Within HSE06, ScYLa2O6 (P-6m2) is found to have an average electron effective mass of 0.52 m_0. Rb3CoH6 (Fm-3m) (+2.4% biaxial strain in the (111) plane, other dimensions held) was studied in MS2, where its average electron effective mass equals 0.78 m_0. Within HSE06, ordered Cd0.2Hg0.4Zn0.4Te (R3m) is found to have an average electron effective mass of 0.06 m_0. Cu2MgSiSSe3 (Cm) (under biaxial strain of +1.6% in the (001) plane, other dimensions fixed) was studied in PBEsol, where its average electron effective mass equals 0.13 m_0. InCs2Cl5 (P4/mmm) (uniaxial strain ε = -1% along [100]) was studied in PBEsol, where its average electron effective mass equals 0.61 m_0. Within LDA, C8H2Cl4O4 (C2/m) (under 4.5 GPa) (remark: doubtful) is found to have an average electron effective mass of 1.80 m_0. ordered Sc2Te0.5Se2.5 (C2) (uniaxial strain ε = +2.4% along [100]) was studied in HSE06 (remark: doubtful), where its average electron effective mass equals 1.09 m_0. Within rVV10, C2H9N4O4Sb (Cc) is found to have an average electron effective mass of 1.86 m_0. Lu2CCl2 (R-3m) (at 1 GPa) was studied in r2SCAN+D3(BJ), where its average electron effective mass equals 0.49 m_0. Cs2SiS3 (C2/m) (uniaxial strain ε = +1% along [100]) was studied in PBEsol, where its average electron effective mass equals 1.43 m_0. ordered Hf0.5Ti0.5O2 (Pm) (fixed HfZrO4 cell) was studied in PBEsol (remark: doubtful), where its average electron effective mass equals 1.97 m_0. Within PBEsol, Ge3AsO4F3 (R3) (under 8 GPa) is found to have an average electron effective mass of 0.74 m_0. Within r2SCAN, sodium uranate(V) (NaUO3) (Pm-3m) is found to have an average electron effective mass of 1.30 m_0. Within r2SCAN+rVV10, PbH3BrClF (Pnma) is found to have an average electron effective mass of 1.63 m_0. Within PBEsol, VCsCl6 (F-43m) is found to have an average electron effective mass of 2.21 m_0. ilmenite-type zinc metatitanate (ε_biax = +1% in the (0001) plane) was studied in mBJ (remark: doubtful), where its average electron effective mass equals 3.19 m_0.